{"compound": "Fe2GeP", "space_group": "P21/c", "method": "DFT (r2SCAN)", "Fe–P nearest-neighbor distance [Å]": 2.22, "Fe–Ge nearest-neighbor distance [Å]": 2.41}